DFT results

Ba2ZrTiO6 (P4mm, tetragonal), +2% uniaxial deformation along [100]
functional: GW (G₀W₀@PBE)
computed smallest direct gap: 4.081 eV

Mo2S3Se (P3m1, trigonal)
functional: LDA
computed smallest direct gap: 1.391 eV

layered LiCoO2 (R-3m, rhombohedral)
functional: WC
computed smallest direct gap: 1.086 eV

Al2Ga2P2AsSb (Cm, monoclinic), (100) plane strained biaxially by -1.5%, remaining dimensions unchanged
functional: GLLB-SC
computed smallest direct gap: 1.259 eV